DFT results

## SiSeS (#14), F_S, in the growth regime where the defect forms most readily
r2SCAN+rVV10 with HSE06 band edges results
ΔH_f (E_F = E_VBM + E_g/2): 1.70 eV

## Cr₃NiAg₂Se₈ (#166), (0001) surface, half a layer of Ni termination above Ag
r²SCAN results
average surface stress (f_xx + f_yy)/2 (positive in tension): -0.4 N/m

## RhIrBr6 (C2)
HSE06 results
calculated monolayer energy gap: 2.70 eV

## alpha-quartz SiO₂ (#154), Zr_Si–Kᵢ complex
HSE06 results
metastable donor level (+1/0) above E_v: 6.56 eV
metastable donor level (+1/0) below E_c: 1.23 eV

## ZnGa2GeN4 (I-42m), Ni on Zn's site
r2SCAN with HSE06 band edges results
remark: further charges may be stable
donor level (+1/0) above E_v: 1.09 eV
donor level (+1/0) below E_c: 1.90 eV

## ScCuBaS₃ (#63), Mg_Cu
HSE06 results
donor level (+1/0) above E_v: 1.74 eV
donor level (+1/0) below E_c: 0.03 eV

## PbₓSn₁₋ₓSe (x = 0.756) (#225), randomly substituted solid solution
r2SCAN+rVV10 results
E_f: -0.61 eV atom⁻¹

## Al₂Zn₂Sm (#139), (101) surface, Zn termination above Al
r²SCAN results
average surface stress (f_xx + f_yy)/2 (positive in tension): 2.0 N/m